DFT results

- α-cristobalite SiO2(101) with 4.9 single silanols per nm², reaction O-Hf(MeCp)2(OMe)* + O3 → O-Hf(MeCp)(OMe)(MeCpO3)* (oxidant's insertion; following O-H* + Hf(MeCp)2Me(OMe) → O-Hf(MeCp)2(OMe)* + CH4; the grafted Hf is bonded to one O of the surface), 1.63 nm² cell: transition-state theory on HSE06-D3(BJ)//r²SCAN+rVV10 (remark: not checked against measurements; one determinant describes ozone poorly) log rate (base 10, s⁻¹ per free site) with the gas at 1 Torr as the initial state, at 100 °C 2.1, log rate (base 10, s⁻¹ per free site) with the gas at 1 Torr as the initial state, at 200 °C 1.8, log rate (base 10, s⁻¹ per free site) with the gas at 1 Torr as the initial state, at 300 °C 1.7, log rate (base 10, s⁻¹ per free site) with the gas at 1 Torr as the initial state, at 400 °C 1.6, log10 of the rate coefficient in s⁻¹ for the barrier crossing out of an intermediate at 100 °C 11.4, log10 of the rate coefficient in s⁻¹ for the barrier crossing out of an intermediate at 200 °C 11.7
- Si(100)-2×1 slab with one OH on every dimer atom on one side of the row and one H on every dimer atom on the other, reaction O-H* + AlMe3 → O-AlMe2* + CH4 (first ligand exchange), simulation box cross-sectional area: 1.18 nm2: transition-state theory on HSE06-D3(BJ)//r²SCAN+rVV10 with a ωB97M-V cluster correction (remark: r2SCAN+rVV10 missed its lab check on barriers) lg(r/s⁻¹) per vacant site for reaction from the gas phase at 400 °C and 1 Torr 4.5, log10 k for the surface reaction of the adsorbed reactant (k in s⁻¹, 100 °C) 4.5, log10 k for the surface reaction of the adsorbed reactant (k in s⁻¹, 200 °C) 6.6, log10 k for the surface reaction of the adsorbed reactant (k in s⁻¹, 300 °C) 7.9, log10 k for the surface reaction of the adsorbed reactant (k in s⁻¹, 400 °C) 8.9